DFT results

MnMg3O4 (space group I4/mmm) | Boltzmann equation in r²SCAN+U (remark: without scattering by spins) | maximum-to-minimum directional phonon thermal conductivity ratio at room temperature from r²SCAN+U: 1.04 | smallest principal value of the r2SCAN+U lattice thermal conductivity tensor at room temperature: 19.6 W m⁻¹ K⁻¹ | directionally averaged κL at room temperature (BTE, r2SCAN+U): 20.15 W m⁻¹ K⁻¹
Na4Fe(P3O9)2·2H2O (space group P-1) | Boltzmann equation in r²SCAN+U (remark: without scattering by spins) | maximum-to-minimum directional phonon thermal conductivity ratio at room temperature from r²SCAN+U: 1.36 | smallest principal value of the r2SCAN+U lattice thermal conductivity tensor at room temperature: 0.87 W m⁻¹ K⁻¹ | directionally averaged κL at room temperature (BTE, r2SCAN+U): 1.05 W m⁻¹ K⁻¹
Ba2SrCoV2F14 (space group C2/c) | Boltzmann equation in r²SCAN+U (remark: without scattering by spins) | maximum-to-minimum directional phonon thermal conductivity ratio at room temperature from r²SCAN+U: 1.25 | smallest principal value of the r2SCAN+U lattice thermal conductivity tensor at room temperature: 0.90 W m⁻¹ K⁻¹ | directionally averaged κL at room temperature (BTE, r2SCAN+U): 1.03 W m⁻¹ K⁻¹
CrP2O7 (space group P21) | Boltzmann equation in r²SCAN+U (remark: without scattering by spins) | maximum-to-minimum directional phonon thermal conductivity ratio at room temperature from r²SCAN+U: 1.96 | smallest principal value of the r2SCAN+U lattice thermal conductivity tensor at room temperature: 3.06 W m⁻¹ K⁻¹ | directionally averaged κL at room temperature (BTE, r2SCAN+U): 4.09 W m⁻¹ K⁻¹